Calculated properties

| Compound | Symmetry | Method | Result |
|---|---|---|---|
| L12 PtNi3 | No. 221 | SevenNet-l3i5 (machine-learned potential) | shear modulus (Hill average) 76.64 GPa; Young's modulus (Hill average) 205.2 GPa; elastic constant C11 279.5 GPa; elastic constant C12 178.8 GPa; elastic constant C44 101.6 GPa; Poisson's ratio (Hill average) 0.339 |
| LaYAl2O6 | No. 121 | PBE0@PBE | calculated smallest direct gap 6.171 eV |